Computed values

R3c-LiTaO<sub>3</sub>, 180° wall on (11-20) (Y wall, (0001) biaxial strain ε = +2%) was studied in HSE06 on r2SCAN+rVV10 geometries (remark: not checked against measurements), where its domain wall energy equals 69.6 mJ/m² and its areal energy barrier for rigid domain-wall motion by one step equals 15.0 mJ/m².
Within ωB97M-V//r2SCAN+rVV10, MoF6 adsorbed on amorphous WO<sub>3</sub> surface bearing 4.1 OH groups per square nanometer, a model of the native oxide on W metal (surface cell area 1.46 nm²) (remark: not checked against measurements; one patch of a glass that a learned potential made) is found to have an adsorption energy for molecular (undissociated) adsorption, negative if favorable of -0.51 eV.
Within LAK on r2SCAN geometries, an In atom (with a share of the trapped electrons; neighbours O at 2.13, 2.20, 2.23, 2.35 and 2.46 Å; nearest metal Ga at 2.72 Å; 3.21 Å from the defect) at interstitial H (charge -1; as a hydroxyl; nearest metals Ga at 2.6 Å, Ga at 2.6 Å, Zn at 3.1 Å, Zn at 3.1 Å and Zn at 3.2 Å) in non-crystalline InGaZnO<sub>4</sub> formed by cooling at 3 kelvin per picosecond (remark: such values missed their lab check, which had only other elements; a learned potential made the glass; metals trap two of the electrons, and in HSE06 such forms are almost never as stable as charge +1; includes a lasting rearrangement of the glass) is found to have a ¹¹⁵In NQCC (C_Q) of -201 MHz and a η (EFG) of 0.61.
Within DFT (LDA), orthorhombic Pca2₁ HfO<sub>2</sub> ((111) film with ε<sub>xx</sub> = ε<sub>yy</sub> = +3% in the film plane, monodomain, index 1 for the long axis, index 3 for the polarization direction relative to fluorite) (remark: not checked against measurements) is found to have an elastic modulus C11 of 317 GPa, an elastic modulus C22 of 390 GPa, an elastic modulus C33 of 387 GPa, an elastic modulus C23 of 117 GPa, an elastic modulus C13 of 86 GPa and an elastic modulus C12 of 111 GPa.
Within DFT-r2SCAN, an O atom (bonded to 2 In and 1 Ga; 3.14 Å from the defect) at interstitial H (charge +1; as a hydroxyl; nearest metals Ga at 2.6 Å, In at 2.6 Å, In at 2.6 Å, In at 3.0 Å and Zn at 3.2 Å) in amorphous In-Ga-Zn-O (In:Ga:Zn = 3:1:1) (remark: not checked against measurements; a learned potential made the glass; without the cell's charged background, about 0.2 eV higher per unit of positive charge; with the core hole its sign may differ) is found to have an initial-state O 1s binding energy relative to the average for oxygen in the defect-free film of -0.27 eV and an initial-state contribution to the O 1s binding energy shift, referenced to the same atom with no defect present of 0.19 eV.
oxygen vacancy with incorporated fluorine near the interface between amorphous Al<sub>2</sub>O<sub>3</sub> and the amorphous InGaZn<sub>4</sub>O<sub>7</sub> beneath it (0.4 Å deep in a-Al<sub>2</sub>O<sub>3</sub>, measured from interface 2) was studied in DFT-r2SCAN (remark: one site in one model; a nearby site is lower; a lower state of another sort isn't counted; includes a wider rearrangement of the stack; an unsure charge correction; a lower structure may be missing; not checked against measurements), where its binding energy (positive if bound) relative to interstitial F 3.7 Å into the amorphous Al<sub>2</sub>O<sub>3</sub>, Fermi level at the VBM of amorphous InGaZn<sub>4</sub>O<sub>7</sub> equals 2.23 eV, its binding energy (positive if bound) relative to interstitial F 3.7 Å into the amorphous Al<sub>2</sub>O<sub>3</sub>, Fermi level at mid-gap of amorphous InGaZn<sub>4</sub>O<sub>7</sub> equals 2.23 eV and its F binding energy relative to interstitial F 3.7 Å into a-Al<sub>2</sub>O<sub>3</sub>, positive if bound, E<sub>F</sub> at the CBM of a-InGaZn<sub>4</sub>O<sub>7</sub> equals 2.23 eV.
Within a collision-limit estimate on ωB97M-V//PBE0-D3(BJ), the gas-phase reaction LaCl3(NMe3) → LaCl3 + NMe3 (remark: not checked against measurements) is found to have an upper limit of log10 k∞ (k∞ in s⁻¹) at 200 °C of 3.2, an upper limit of log10 k∞ (k∞ in s⁻¹) at 300 °C of 5.9 and an upper limit of log10 k∞ (k∞ in s⁻¹) at 400 °C of 7.8.
A boron dopant on an aluminum site in zinc-blende AlP in F-43m (neutral charge state) was studied in HSE06 (partly with r2SCAN force constants) + T-matrix and Boltzmann transport (remark: the same calculation in r2SCAN missed its lab check), where its lattice thermal conductivity (LTC) with 1 × 10^17 defects/cm^3 at T = 300 K equals 105 W/m-K, its lattice thermal conductivity (LTC) with 1 × 10^18 defects/cm^3 at T = 300 K equals 104 W/m-K, its κ<sub>lat</sub>(300 K) at a defect concentration of 1×10¹⁹ cm⁻³ equals 98.0 W/m-K, its κ<sub>L</sub> at 300 K with 1 × 10²⁰ defects/cm³ equals 69.4 W/m-K and its lattice thermal conductivity (LTC) with 1 × 10^21 defects/cm^3 at T = 300 K equals 32.7 W/m-K.
Within ωB97M-V//ωB97X-D3(BJ), the gas-phase dissociation SiMe2(OEt)2⁺ → SiMe(OEt)2 + CH3⁺ (remark: not checked against measurements) is found to have an E<sub>diss</sub> at 0 K of 4.74 eV.
MeOH adsorbed on hydroxylated hexagonal La2O3(0001), with 10.0 OH per nm² (coverage 0.83 per nm², intact) was studied in rev-vdW-DF2//r2SCAN+rVV10 (remark: not checked against measurements; one of several forms of this termination; the surface is metastable, as it has a lower form; a bond of the surface opens), where its E<sub>slab</sub>+ads − E<sub>slab</sub> − E<sub>ads</sub>,free equals -0.96 eV.
The reaction Si-C + NH3 → Si-NH2 + H-C of one molecule with one Si-C bond in hydrogen-free silicon oxycarbide glass with 9 atomic percent carbon (simulated as Si<sub>42</sub>C<sub>10</sub>O<sub>64</sub>) (at one 1.96 Å bond picked for a low product, with the attacked Si bonded to 3 O and 1 C, and the leaving C to 4 Si at angles of 105°, 106° and 127° to the bond) was studied in PBE0-D3(BJ) on r2SCAN+rVV10 geometries (remark: barely checked against measurements; the glass is a bond-switching model; other bonds change too; probably about 0.2 eV too low, to judge by coupled cluster on molecules; the highest of 3 saddles; includes the molecule's move from another atom, where it may react more easily; a higher saddle may lie on the way), where its energy barrier relative to the most stable pre-reaction complex at the bond equals 2.10 eV.
The initial uptake of TaCl5 after the inhibitor aniline (100 Pa; a full layer wherever it stays) on bare Cu(111) surface versus a methylated amorphous SiO<sub>2</sub> surface used to model SiOCH, with 2.8 Si-CH<sub>3</sub> and 1.4 OH per nm² (at 10 Pa precursor) was studied in transition-state theory on optB88-vdW//r2SCAN+rVV10 (no better than guessing on published processes) (remark: r2SCAN+rVV10 missed its lab check on sticking probabilities; first steps on ideal surfaces, not a film's selectivity; one patch of a glass that a learned potential made; the limits are for a further step that takes 1 s or no time; the slab may have a lower form; this approach missed its lab check on selectivity; uptake on SiOCH is rough), where its lower limit of log10 of the uptake-rate ratio Cu(111)/SiOCH at 250 °C equals -4.2, its lower limit of log10 of the uptake-rate ratio Cu(111)/SiOCH at 400 °C equals -6.0, its lower limit of log10 of the uptake-rate ratio Cu(111)/SiOCH at 550 °C equals -7.1, its upper bound on log10 of the uptake-rate ratio, Cu(111) to SiOCH, at 250 °C equals 0.6, its upper bound on log10 of the uptake-rate ratio, Cu(111) to SiOCH, at 400 °C equals 1.3 and its upper bound on log10 of the uptake-rate ratio, Cu(111) to SiOCH, at 550 °C equals 1.6.
solid Zr(C5H15N2Si)3Cl (C5H15N2Si has SMILES CN(C)[N-][Si](C)(C)C) (molecular crystal, SG P21/c, 4 f.u./primitive cell) was studied in r2SCAN+rVV10//rev-vdW-DF2 (remark: the same calculation in rev-vdW-DF2 missed its lab check on differences between like compounds), where its static energy of sublimation ΔE<sub>sub</sub>, phonons and molecular vibrations excluded equals 139.8 kJ mol⁻¹ and its estimated sublimation enthalpy ΔH<sub>sub</sub> at 298 K (static ΔE<sub>sub</sub> − 2RT) equals 134.8 kJ mol⁻¹.
the gas-phase ion-pair formation e⁻ + WF6(NHMe2) → WF6⁻ + HNMe2⁺ + e⁻ was studied in PBE0-D3(BJ)//ωB97X-D3(BJ) (remark: not checked against measurements), where its 0 K thermochemical limit for the reaction equals 5.69 eV.
An O atom (bonded to 3 Ga; 3.38 Å from the defect) at an O vacancy holding one H (charge -1; as H on metal; the missing O was bonded to 3 Ga; nearest metals Ga at 1.9 Å, Ga at 2.0 Å, Ga at 2.6 Å, Ga at 3.2 Å and Ga at 3.4 Å) in a-In-Ga-O (cation ratio In:Ga = 1:5) was studied in LAK on r2SCAN geometries (remark: such values missed their lab check; a learned potential made the glass; metals trap two of the electrons, and in HSE06 such forms are almost never as stable as charge +1), where its ¹⁷O quadrupolar coupling constant C_Q equals 5.16 MHz.
The reaction Si(nBu)(OH)3 → Si(nBu)(OH)2* + OH* (Si(nBu)(OH)3 = butyltrihydroxysilane) on bare Ru(0001) (1.01 nm² cell, gas at 10 Pa) was studied in transition-state theory on r2SCAN+rVV10 (remark: this method missed its lab check on sticking probabilities; the product can fall back, so it assumes a further step that takes 1 s), where its log10 of the net turnover frequency in s⁻¹ at 150 °C, neglecting competing reactions equals 2.5, its log10 of the net turnover frequency in s⁻¹ at 250 °C, neglecting competing reactions equals 1.8, its log10 of the net turnover frequency in s⁻¹ at 350 °C, neglecting competing reactions equals -0.3 and its log10 of the net turnover frequency in s⁻¹ at 450 °C, neglecting competing reactions equals -2.5.
Trichloro(cyclopentadienyl)hafnium adsorbed on a full inhibitor layer of aniline (bound by aniline → C6H6N* + ½ H2; 2.0 per nm²) on bare (110) face of tungsten (surface cell area 1.48 nm²) was studied in rev-vdW-DF2//r2SCAN+rVV10 (remark: not checked against measurements; the adsorbed precursor has a lower state, perhaps behind a barrier), where its adsorption energy for molecular (undissociated) adsorption, negative if favorable equals -0.84 eV.
The reaction Br* + H* → HBr(g) (recombinative desorption) at neighbouring atoms of two dimers in one row (Si-Br and Ge-H) on Si(001)-(2×1):H surface, apart from the reacting sites (2.36 nm² supercell) was studied in RPBE//r2SCAN+rVV10 (remark: not checked against measurements), where its ΔE<sub>rxn</sub> (separated products) equals 2.44 eV.
Within one-shot HSE06 on r2SCAN+rVV10 orbitals and geometries, a free-standing (001) film of 6 cation layers cut from polar orthorhombic (Pca21) HfO2 (polar axis c, 1×2 cell, with 2 × (OH⁻ added on the positive face and H⁺ added on the negative face), doped with 2 Sm for Hf and 1 O vacancy per 52 Å² cell, dopants in the outermost cation layer at the polarization's positive face) (remark: the same calculation in r2SCAN+rVV10 missed its lab check; includes a lasting rearrangement of the host; the doped film is only metastable with the dopants in the middle) is found to have a segregation energy from the film's middle (negative if favorable) of -0.346 eV per Sm.
Within DFT-r2SCAN, interstitial H in amorphous In-Zn-O with an In/Zn atomic ratio of 1/3 (q = -1, d(H–Zn) = 1.64 Å, 1.68 Å, d<sub>min</sub>(H···O) = 2.48 Å) (remark: a learned potential made the glass; this method's wavenumbers just missed their lab check) is found to have an ω<sub>max</sub> of H (harmonic) of 1614 1/cm and a Bader charge of H of -0.41 e.
Within ωB97X-D3(BJ), gaseous SiCl2(NEt2) (name: dichloro(diethylamido)silicon) is found to have a zero-point energy of 3.932 eV.
Within scalar-relativistic MP2, an isolated system of one neutral carbon atom and one neutral phosphorus atom (lowest state found, referenced to the free atoms) (remark: not checked against measurements) is found to have an interaction potential at an internuclear distance of 0.07 Å of 11624.9 eV, an interaction potential at an internuclear distance of 0.1 Å of 6895.0 eV, an interaction potential at an internuclear distance of 0.125 Å of 4847.3 eV, an interaction potential at an internuclear distance of 0.15 Å of 3588.3 eV, an interaction potential at an internuclear distance of 0.2 Å of 2183.6 eV and an interaction potential at an internuclear distance of 0.25 Å of 1432.9 eV.
Within PBE0-D3(BJ)//ωB97X-D3(BJ), the gas-phase DEA channel Rh(OH)<sub>3</sub> + e⁻ → Rh(OH)<sub>2</sub> + OH⁻ (remark: not checked against measurements) is found to have a 0 K thermochemical limit for the reaction of 1.06 eV.
a parallel-plate capacitor of wurtzite-type AlN(0001) with both Mo(111) plates grounded (8 cation planes thick, bcc Mo strained to fit the film, abrupt single-domain model, planes counted from the interface that the polarization points away from) was studied in r2SCAN+rVV10 (remark: not checked against measurements; an electrode reconstructed), where its out-of-plane polar off-centering of cations relative to anions in cation plane 7 equals 0.59 angstrom and its out-of-plane polar off-centering of cations relative to anions in cation plane 8 equals 0.64 angstrom.